## NiPd (P-6m2, #187), (11-20) slab, film thickness 6.6 Å
DFT (r2SCAN) results
mean density of states in a window of roughly ±0.2 eV centred on E$_{F}$: 0.773 states/eV per atom
spin polarization ratio near the Fermi energy: -56.47 %
maximum site-projected spin moment: 1.001 μB

## K2PtF6 (P-3m1), (10-10) surface, 5.1 Å film
DFT (PBE) results
calculated energy gap: 2.41 eV

## RbCs$_{5}$Cl$_{6}$ (P-3m1, #164), O replacing Cl ($\mathrm{O_{Cl}}$) (site 3 of 3), 1-in-18 replacement
DFT (PBEsol) results
remark: doubtful
maximum site-projected spin moment: 0.953 μB

## NaMgF3 (Pnma), (001) surface, 5.4 Å film
DFT (r2SCAN) results
surface energy σ: 0.74 J/m²

## Ga$_{4}$Na (I4/mmm, #139), neutral B interstitial defect ($\mathrm{B_{i}}$), 25-atom supercell, Ga-rich conditions
DFT (LDA) results
remark: doubtful: it includes the strain energy of another functional's geometry
E$_{f}$: 2.51 eV

## La (I4/mmm, #139), substitutional Sr atom ($\mathrm{Sr_{La}}$), 1-in-36 replacement
DFT (PBEsol) results
ΔE$_{sub}$: 0.39 eV

## Ge3N4 (I-43d)
DFT (PBE) results
density: 5.593 g/cm³
avg. NN distance r$_{NN}$: 1.865 angstrom
a: 6.878 angstrom
mean bond length at the Ge site for 4-fold coordination: 1.865 angstrom
experimental value: Ge3N4 (phase not stated): density 5.2 g/cm³

## ScInN2 (P2/m), neutral In vacancy (site 1 of 2), 24-atom cell
DFT (PBE) results
remark: doubtful: the moment doesn't fit the electron count, so bands are partly filled on this k-mesh
calculated widest gap in the density of states around E$_{F}$: 1.467 eV
calculated HOMO-LUMO gap: 0.000 eV

## In2CO (R3m)
DFT (PBE) results
volume per atom: 17.1 A^3/atom

## Al$_{3}$GaP$_{3}$As (R3m, #160), (11-20) slab, film thickness 9.7 Å
DFT (LDA) results
avg. NN distance r$_{NN}$: 2.340 angstrom
geometric slab thickness excluding atomic radii: 8.463 angstrom
minimum atomic pair distance r$_{min}$: 2.293 angstrom

## Co$_{3}$S$_{4}$ (I4$_{1}$/amd, #141), Zn replacing Co ($\mathrm{Zn_{Co}}$) (4-fold site), 1-in-12 replacement
DFT (PBEsol) results
mean density of states in a window of roughly ±0.4 eV centred on E$_{F}$: 0.639 states/eV per atom
total magnetic moment per cell: 0.005 μB
maximum site-projected spin moment: 0.002 μB

## HfZrTi2Se8 (Pmm2), Nb substituting for Ti (site 1 of 2), 1 in 4
r2SCANh results
calculated HOMO-LUMO gap: 0.000 eV